With a mean-field microkinetic model on r2SCAN+rVV10//rev-vdW-DF2 (worse than guessing on published processes), we obtain for thermal ALD of ZrSi2 on Si-terminated ZrSi2(021) (axes c < a < b) from Zr(N(CH3)2)3Cp, then SiCl4, then H2 (doses: 10 Pa for 2 s then 100 Pa for 10 s then 100 Pa for 10 s, with 5 s purges) (remark: this model missed its lab check; the model has no sink for the precursor's carbon, so any that stays limits growth; no growth of ZrSi2, with solid Si3N4 favoured; that may be false, as this functional puts deposition too far uphill) a net number of Si atoms deposited per unit area per cycle at 100 °C of 0.00 atoms/nm², a net number of Zr atoms deposited per unit area per cycle at 100 °C of 0.00 atoms/nm², a net number of Si atoms deposited per unit area per cycle at 200 °C of 0.00 atoms/nm², a net number of Zr atoms deposited per unit area per cycle at 200 °C of 0.00 atoms/nm², a net number of Si atoms deposited per unit area per cycle at 300 °C of 0.0087 atoms/nm² and a net number of Zr atoms deposited per unit area per cycle at 300 °C of 0.00 atoms/nm².
Calculations on thermal ALD of Ti5Si3 on Si/Ti-terminated Ti5Si3(0001) using TiF4 and then SiH3Cl (doses: 10 Pa for 2 s then 100 Pa for 10 s, with 5 s purges) with a mean-field microkinetic model on RPBE//rev-vdW-DF2 (worse than guessing on published processes) (remark: this model missed its lab check; some by-products' volatility is assumed; self-limited growth, off the film's composition; the amount may depend on the film's assumed reach) yield a net number of Si atoms deposited per unit area per cycle at 400 °C of 9.8 atoms/nm² and a net number of Ti atoms deposited per unit area per cycle at 400 °C of 4.9 atoms/nm².